Simulation summary

With r2SCAN meta-GGA, we obtain for PdCu2AgAu (space group C2/m) a Pd 4d partial density of states at the Fermi level per eV per Pd atom of 0.29, a Cu 3d partial density of states at the Fermi level per eV per Cu atom of 0.099, an Ag 4d partial density of states at the Fermi level per eV per Ag atom of 0.049 and an Au 5d partial density of states at the Fermi level per eV per Au atom of 0.079.